When strontium aluminum oxide (SrAl4O6) in P-31c is calculated with DFT-HSE06, the calculated direct band gap is 4.28 eV.
We ran DFT-PBEsol on magnesium titanium oxide (MgTi2O4) in Cmcm and found that its bulk modulus K is 205 GPa.